Simulation summary

α-cristobalite SiO2(101) slab with 4.9 single Si–OH groups per square nanometer of surface, reaction O-H* + SnBr4 → O-SnBr3* + HBr (first ligand exchange), 1.63 nm² surface cell by transition-state theory on RPBE//r²SCAN+rVV10 (remark: r2SCAN+rVV10 missed its lab check on barriers) → decadic logarithm of the rate of passage over the barrier (s⁻¹ per empty site) starting from gas at 1 Torr and 100 °C -20.7, decadic logarithm of the rate of passage over the barrier (s⁻¹ per empty site) starting from gas at 1 Torr and 200 °C -16.6, decadic logarithm of the rate of passage over the barrier (s⁻¹ per empty site) starting from gas at 1 Torr and 300 °C -13.9, decadic logarithm of the rate of passage over the barrier (s⁻¹ per empty site) starting from gas at 1 Torr and 400 °C -12.0
ordered Hf0.5Zr0.5O2 (Pc), lanthanum-titanium pair (La_{Hf}–Ti_{Hf}), polar orthorhombic phase, Hf and Zr in alternate (001) planes, charge 0, spin 1/2, about C1 symmetry, nucleus: Ti with 7 O at 1.86 to 2.40 Å, part of the defect, 2.16 Å from the atom with the most spin by PBEsol on HSE06 geometries (remark: transition-metal guests' couplings missed their lab check; a lower, rearranged state exists; much of the isotropic part may be the PAW potential's error; the orbital term is left out, and may be large) → ⁴⁷Ti Fermi contact term a_iso 2.90 MHz
β-Ga2O3, iron-magnesium pair (Fe_{Ga}–Mg_{Ga}), charge +1, spin 3/2, on the Ga site with 6 O at a mean 2.00 Å and the Ga site with 6 O at a mean 2.00 Å, about C1 symmetry, nucleus: O with 1 Fe at 1.83 Å and 2 Ga at 1.91 to 2.05 Å, 1.83 Å from the atom with the most spin by DD-PBE0 on HSE06 geometries (remark: the ground state is unsure) → ¹⁷O isotropic hyperfine coupling constant -7.32 MHz, uniaxial hyperfine constant b of the oxygen-17 nucleus (A∥ = a + 2b) 7.07 MHz, ¹⁷O nuclear quadrupole coupling e²Qq/h -6.67 MHz, N↑ − N↓ in the atom's Voronoi cell 0.032 electrons
reduced-density amorphous InGaZnO4 (ρ = 5.53 g cm⁻³), O atom (bonded to 1 In, 1 Ga and 2 Zn; 3.07 Å from the defect) at an O vacancy with one H 2.2 Å away (charge -1; as H on metal; the missing O was bonded to 2 In and 1 Ga; the metals nearest to the vacant site are In at 1.4 Å, In at 1.9 Å, Ga at 2.9 Å, Zn at 3.0 Å and Ga at 3.1 Å) by r2SCAN (remark: such values missed their lab check; a learned potential made the glass; it may ionize in a larger cell; metals trap two of the electrons, and in HSE06 such forms are almost never as stable as charge +1) → C_Q (e²qQ/h) of ¹⁷O -2.81 MHz, electric field gradient asymmetry parameter 0.62
a shorted capacitor of wurtzite Al0.67Sc0.33N (0001) between Pt(111) electrodes, 8 cation planes thick, ordered alloy with zigzag chains of the rarer cation, fcc Pt strained to fit the film, abrupt single-domain model, with Mo in place of the metal of the electrode's first plane at its top interface, polarized away from the top interface by LDA on r²SCAN+rVV10 geometries (remark: not checked against measurements; an electrode reconstructed) → top-interface electron Schottky barrier shift with respect to the unmodified interface -0.97 eV
F/a-HfO2 at 6.7 F atoms nm⁻², C atom (bonded to O and 2 C; one of 2 alike) of intact adsorbed acetylacetone (enol), surface coverage 0.84 nm⁻² by r²SCAN ΔSCF on r²SCAN+rVV10 geometries (remark: not checked against measurements; one small patch, and a learned potential made the glass; the surface is metastable, as it has a lower form; less sure, as electrons probably drifted into a level that the hole pulls down) → core-level C 1s binding-energy shift relative to C bonded to O and 2 C in gaseous Hacac, C-O 1.25 Å, C-C 1.43 to 1.50 Å 0.75 eV, final-state (screening) part of the C 1s shift (relative to C bonded to O and 2 C in gaseous Hacac, C-O 1.25 Å, C-C 1.43 to 1.50 Å) -1.36 eV
gaseous B(NH2)(NHtBu)2, name: aminobis(tert-butylamino)borane by binary-encounter-Bethe (BEB) theory on Hartree-Fock orbitals with an ωB97M-V threshold (remark: not checked against measurements) → total cross section for ionization by electron impact at 8 eV 0.00425 Å², total cross section for ionization by electron impact at 10 eV 0.400 Å², total cross section for ionization by electron impact at 12 eV 0.997 Å², total cross section for ionization by electron impact at 15 eV 3.13 Å², total cross section for ionization by electron impact at 20 eV 9.32 Å², total cross section for ionization by electron impact at 30 eV 19.0 Å²
SiH3/NbSi2(10-12) (Si-terminated, Si precoverage 13.7 nm⁻²), 1.53 nm² surface supercell by optB88-vdW//rev-vdW-DF2 (remark: the same calculation in rev-vdW-DF2 missed its lab check on clean surfaces; the layer has a lower arrangement that the search missed) → formation energy relative to SiH4(g) and H2(g) -0.74 eV, adsorption energy difference from the bare surface (positive if weaker) 0.11 eV
loss of one H atom from adsorbed CH2C(O)CHCC to the Al/Ru-terminated RuAl(110) surface, leaving CHC(O)CHCC* and H* by harmonic transition-state theory on RPBE//rev-vdW-DF2 → 200 °C forward rate constant, log10(k/s⁻¹) 5.3, 300 °C forward rate constant, log10(k/s⁻¹) 6.7, 400 °C forward rate constant, log10(k/s⁻¹) 7.6, log10 of the reverse rate constant in s⁻¹ at 300 °C, per site at unit coverages 7.2
zircon-type HfSiO4, nitrogen-phosphorus pair (N_{O}–P_{Si}), charge -2, atom: N with 1 P at 1.56 Å and 2 Hf at 2.11 to 2.14 Å, part of the defect by PBEsol ΔSCF on r²SCAN geometries (remark: such values missed their lab check) → N 1s binding energy minus that of nitrogen substituting for oxygen in charge state -1 0.23 eV
amorphous multicomponent oxide with In, Ga and Zn cations in a mole ratio of 3:1:2, O atom (neighbours Ga at 1.81 Å (which has 4 O), Zn at 2.00 Å (4 O), In at 2.22 Å (6 O)), quenched structure 5, no defects, broadening of 1 eV, energy axis shifted so the ZnO peak matches experiment by LAK with a full core hole on r²SCAN geometries (remark: such values missed their lab check; a learned potential made the glass) → O K-edge XANES onset energy at σ = 0.25 Mb 531.66 eV, intensity-weighted mean energy of the O K-edge absorption (528–548 eV) 538.70 eV, energy position of peak 1 of 4 in the O K-edge X-ray absorption near-edge structure 533.2 eV, position of the 2nd of 4 oxygen K-edge absorption peaks 535.3 eV, position of the 3rd of 4 oxygen K-edge X-ray absorption peaks 537.7 eV, O K-edge XAS peak position (4th of 4 peaks) 546.5 eV
bare Pt(111), Al atom (in C2H5Al; bonded to C, and to 3 Pt of the surface) of reacted AlEt3 (split into C2H5Al (on Pt) and 2 × C2H5 (on Pt)), coverage 0.94 per nm² by r²SCAN on r²SCAN+rVV10 geometries (remark: other products may be lower) → atoms-in-molecules (AIM) charge on Al in the ground state 2.10 e, Bader atomic charge q(Al) in the core-hole final state, hole charge counted 1.55 e, adsorbate Bader electron gain in the core-hole state (overstates charge transfer) 1.40
the aqueous cleavage of the Al-O bond of AlCl2(H2O)-OAl(OH)2(H2O) (a cluster model of Al2O3) by HF2⁻, 3 further explicit waters, etchant at 1 mol/L, a path on which the metal first binds the new group by PBE0-D3(BJ)/SMD//B3LYP-D4 (remark: this method missed its lab check; includes the metal's uptake of water; the metal may hold too few waters; forms with a further bridge, which can be much lower, were left out) → relative Gibbs energy of the pre-reactive complex (25 °C, separated reactants as zero) -26.3 kJ/mol, Gibbs free energy of the first transition state (Al-F bond formation and H transfer) relative to the separated reactants at 25 °C 0.5 kJ/mol, ΔG(INT1) at 25 °C relative to separated reactants (scissile bond intact, incoming non-water ligand coordinated to the metal) -48.1 kJ/mol, ΔG‡ of TS2 (Al–F bond making with H transfer, 25 °C) measured from the separated reactants -26.3 kJ/mol, relative free energy of the bond-intact second intermediate bearing a new non-aqua ligand on the metal (25 °C, sum of isolated reactants set to zero) -63.1 kJ/mol, relative Gibbs energy of TS3 (Al-O scission, 25 °C, separated reactants = 0) -39.4 kJ/mol
CaF2 (Fm-3m), interstitial Ag by G0W0 from r²SCAN + r²SCAN relaxation energies (remark: a lower state may be missing; the guest may have taken a host atom's site; less sure for a partly filled d or f shell; the host's gap may be too narrow; not converged with the cell's size; not checked against measurements) → (−1/+1) thermodynamic transition level above the valence band edge 8.87 eV
N2H4(ads) → NH2NH(ads) + H(ads) on Mo(321) at a CH2CHCH2 precoverage of 2.7 nm⁻², 1.11 nm² surface supercell by harmonic transition-state theory on rev-vdW-DF2 (remark: this method missed its lab check on clean surfaces' barriers) → log10 of the reverse rate constant in s⁻¹ at 300 °C, per site at unit coverages 0.7
galena (PbS), tin substitutional on sulfur (Sn_{S}), using elemental reference phases for the atomic chemical potentials by rev-vdW-DF2 with HSE06 band edges (remark: a lower state may be missing; not checked against measurements) → energy of defect formation with the Fermi level at the gap centre 2.97 eV, favored charge state for the Fermi level at the gap center -2 e
Os2Al3 (I4/mmm), free-standing 1.1 nm thick (110) film, 5 atomic layers by r2SCAN → N(EF) 0.702 states/(eV atom)
amorphous HfO2 on amorphous Al2O3, O atom (bonded to 1 Al at 1.80 Å and 3 Hf at 2.21 to 2.33 Å; 2.6 Å from the defect's centre; 1.5 Å into the amorphous HfO2 from the interface) at interstitial H (charge -1; 0.1 Å into the amorphous HfO2 from the interface) in a stack by HSE06 ΔSCF (remark: atoms' shifts narrowly missed their lab check; one small model of the interface; includes a wider rearrangement of the stack) → O 1s chemical shift from the average binding energy in the bulk-like region of the amorphous HfO2 in the absence of the defect 0.34 eV
α-Al2O3 (R-3c), lanthanum-zinc pair (La_{Al}–Zn_{Al}), net charge -1 e by r2SCAN (remark: such values missed their lab check) → initial-state O 1s BE shift vs. pristine bulk (one atom at 3.0 Å from the defect center, lower-valued of 2 distinct environments there) -1.25 eV, initial-state ΔEB(O 1s) w.r.t. perfect crystal (one atom at r = 3.0 Å from defect center, higher-valued of 2 site types at this r) -0.90 eV, initial-state O 1s BE shift vs. pristine bulk (one atom at 3.4 Å from the defect center, lower-valued of 2 distinct environments there) -0.70 eV, initial-state ΔEB(O 1s) w.r.t. perfect crystal (one atom at r = 3.4 Å from defect center, higher-valued of 2 site types at this r) -0.54 eV, initial-state chemical shift of the oxygen 1s binding energy for one atom 3.6 Å from the centre of the defect, referenced to the perfect lattice -0.77 eV, initial-state chemical shift of the oxygen 1s binding energy for one atom 4.0 Å from the centre of the defect, referenced to the perfect lattice -0.74 eV
adlayer of iPr-amd on Al/Cu-terminated θ-CuAl2(101), 1.88 nm² cell, iPr-amd: N,N'-diisopropylacetamidinate by RPBE//rev-vdW-DF2 (remark: not checked against measurements; the surface itself rearranges; at best metastable in rev-vdW-DF2; may be far too high, as forms that rebuild the surface were set aside) → average formation energy per adsorbate at a coverage of 2.7 nm⁻², relative to gas-phase CH4, NH3 and H2 10.62 eV
cubic ordered Ga0.25Al0.75P (P-43m), iridium substitutional on aluminum (Ir_{Al}), ordered phase of the alloy, optimal growth conditions for incorporation, chemical potentials of -1.21 eV (Ir) and -0.86 eV (Al) relative to their elemental references by r²SCAN with HSE06 band edges (remark: the defect may not keep this charge in a larger cell; an unsure finite-size correction; not checked against measurements) → formation energy in the -3 charge state with the Fermi level at the valence band maximum 9.81 eV
TS1 structure on the aqueous-phase pathway for Al–O scission of Al(OH)F(H2O)-OAl(OH)2(H2O) (a molecular model of Al2O3) by the HF2⁻ anion, 3 further explicit waters, etchant at 1 mol/L, a path on which the metal first binds the new group; at this point: Al-F forms by B3LYP-D4/C-PCM → aluminum–oxygen separation along the bond to the leaving group 1.791 Å, unsigned wavenumber of the imaginary mode 91 cm^-1, interatomic distance r(Al-F) for the developing bond 2.645 Å, forming bond–leaving group bond angle 80 deg
Zn_Ru in a-Ru80P20, average over sites by PBEsol on r²SCAN geometries (remark: not checked against measurements; a learned potential made the glass) → energy of substitution with Zn and Ru chemical potentials taken from the bulk elements -0.12 eV
Ga1 N1, niobium substitutional on gallium (Nb_{Ga}), charge +1, spin 1/2, about C1 symmetry, nucleus: N with 3 Ga at 1.97 to 1.98 Å and 1 Nb at 2.05 Å, 2.05 Å from the atom with the most spin by PBEsol on HSE06 geometries → a_iso(¹⁴N) -3.08 MHz, ¹⁴N anisotropic hyperfine constant b (A∥ = a + 2b) 1.57 MHz, e²Qq/h (¹⁴N) -1.04 MHz, N↑ − N↓ in the atom's Voronoi cell 0.045 electrons